Calculated properties

- Cu2MgSiTe4 (I-42m), temperature: 300: Boltzmann equation in PET-MAD, on a structure that the potential relaxed and DFT didn't mean lattice thermal conductivity at 300 K by the Boltzmann equation in a learned potential 7.88 W/(m K), lattice thermal conductivity in its best direction at 300 K by the Boltzmann equation in a learned potential 8.14 W/(m K), lattice thermal conductivity in its worst direction at 300 K by the Boltzmann equation in a learned potential 7.37 W/(m K), ratio of the best direction's lattice thermal conductivity to the worst's at 300 K by the Boltzmann equation in a learned potential 1.10, mean lattice thermal conductivity with one isotope of each element at 300 K by the Boltzmann equation in a learned potential 8.07 W/(m K), mean width of the phonons, as a share of their frequency, at 300 K by the Boltzmann equation in a learned potential 1.10 %
- A-site-ordered perovskite LaCu₃Cr₄O₁₂, temperature: 300: Boltzmann equation in PET-OMat, on a structure that the potential relaxed and DFT didn't (remark: without scattering by spins) mean lattice thermal conductivity at 300 K by the Boltzmann equation in a learned potential 17.51 W/(m K), lattice thermal conductivity in its best direction at 300 K by the Boltzmann equation in a learned potential 17.51 W/(m K), lattice thermal conductivity in its worst direction at 300 K by the Boltzmann equation in a learned potential 17.51 W/(m K), ratio of the best direction's lattice thermal conductivity to the worst's at 300 K by the Boltzmann equation in a learned potential 1.00, mean lattice thermal conductivity with one isotope of each element at 300 K by the Boltzmann equation in a learned potential 17.64 W/(m K), lattice thermal conductivity along a at 300 K by the Boltzmann equation in a learned potential 17.51 W/(m K)
- ordered Ga₀.₈Al₀.₂Sb (#44), temperature: 300: Boltzmann equation in PET-MAD, on a structure that the potential relaxed and DFT didn't mean lattice thermal conductivity at 300 K by the Boltzmann equation in a learned potential 35.46 W/(m K), lattice thermal conductivity in its best direction at 300 K by the Boltzmann equation in a learned potential 39.54 W/(m K), lattice thermal conductivity in its worst direction at 300 K by the Boltzmann equation in a learned potential 30.55 W/(m K), ratio of the best direction's lattice thermal conductivity to the worst's at 300 K by the Boltzmann equation in a learned potential 1.29, mean lattice thermal conductivity with one isotope of each element at 300 K by the Boltzmann equation in a learned potential 36.07 W/(m K), mean width of the phonons, as a share of their frequency, at 300 K by the Boltzmann equation in a learned potential 0.65 %
- wolframite-type manganese molybdate, temperature: 300: Boltzmann equation in PET-OMat, on a structure that the potential relaxed and DFT didn't (remark: without scattering by spins) mean lattice thermal conductivity at 300 K by the Boltzmann equation in a learned potential 4.01 W/(m K), lattice thermal conductivity in its best direction at 300 K by the Boltzmann equation in a learned potential 6.03 W/(m K), lattice thermal conductivity in its worst direction at 300 K by the Boltzmann equation in a learned potential 2.40 W/(m K), ratio of the best direction's lattice thermal conductivity to the worst's at 300 K by the Boltzmann equation in a learned potential 2.51, mean lattice thermal conductivity with one isotope of each element at 300 K by the Boltzmann equation in a learned potential 4.03 W/(m K), lattice thermal conductivity along a at 300 K by the Boltzmann equation in a learned potential 3.60 W/(m K)
- SrLaAl₃O₇ (#4), temperature: 300: Boltzmann equation in PET-MAD, on a structure that the potential relaxed and DFT didn't mean lattice thermal conductivity at 300 K by the Boltzmann equation in a learned potential 2.91 W/(m K), lattice thermal conductivity in its best direction at 300 K by the Boltzmann equation in a learned potential 3.24 W/(m K), lattice thermal conductivity in its worst direction at 300 K by the Boltzmann equation in a learned potential 2.70 W/(m K), ratio of the best direction's lattice thermal conductivity to the worst's at 300 K by the Boltzmann equation in a learned potential 1.20, mean lattice thermal conductivity with one isotope of each element at 300 K by the Boltzmann equation in a learned potential 2.91 W/(m K), mean width of the phonons, as a share of their frequency, at 300 K by the Boltzmann equation in a learned potential 2.32 %
- calcite-type aluminum orthoborate, temperature: 300: Boltzmann equation in PET-MAD, on a structure that the potential relaxed and DFT didn't mean lattice thermal conductivity at 300 K by the Boltzmann equation in a learned potential 40.58 W/(m K), lattice thermal conductivity in its best direction at 300 K by the Boltzmann equation in a learned potential 41.03 W/(m K), lattice thermal conductivity in its worst direction at 300 K by the Boltzmann equation in a learned potential 39.70 W/(m K), ratio of the best direction's lattice thermal conductivity to the worst's at 300 K by the Boltzmann equation in a learned potential 1.03, mean lattice thermal conductivity with one isotope of each element at 300 K by the Boltzmann equation in a learned potential 41.16 W/(m K), mean width of the phonons, as a share of their frequency, at 300 K by the Boltzmann equation in a learned potential 0.59 %
- stannite-type CZGS, temperature: 300: Boltzmann equation in PET-MAD, on a structure that the potential relaxed and DFT didn't mean lattice thermal conductivity at 300 K by the Boltzmann equation in a learned potential 7.50 W/(m K), lattice thermal conductivity in its best direction at 300 K by the Boltzmann equation in a learned potential 7.60 W/(m K), lattice thermal conductivity in its worst direction at 300 K by the Boltzmann equation in a learned potential 7.30 W/(m K), ratio of the best direction's lattice thermal conductivity to the worst's at 300 K by the Boltzmann equation in a learned potential 1.04, mean lattice thermal conductivity with one isotope of each element at 300 K by the Boltzmann equation in a learned potential 7.58 W/(m K), mean width of the phonons, as a share of their frequency, at 300 K by the Boltzmann equation in a learned potential 2.76 %
- BaLuYO₄ (#62), temperature: 300: Boltzmann equation in PET-MAD, on a structure that the potential relaxed and DFT didn't mean lattice thermal conductivity at 300 K by the Boltzmann equation in a learned potential 5.35 W/(m K), lattice thermal conductivity in its best direction at 300 K by the Boltzmann equation in a learned potential 8.83 W/(m K), lattice thermal conductivity in its worst direction at 300 K by the Boltzmann equation in a learned potential 3.37 W/(m K), ratio of the best direction's lattice thermal conductivity to the worst's at 300 K by the Boltzmann equation in a learned potential 2.62, mean lattice thermal conductivity with one isotope of each element at 300 K by the Boltzmann equation in a learned potential 5.36 W/(m K), mean width of the phonons, as a share of their frequency, at 300 K by the Boltzmann equation in a learned potential 2.18 %